Crystal & Symmetry & Case & Method & Remark & ΔEf [eV] \\
\hline
AgAu₂BaGa & I4̄m2 & neutral Ga vacancy (V_Ga), pure-element reservoirs, 25-atom supercell & MS0 & doubtful: it includes the strain energy of another functional's geometry & 0.96 \\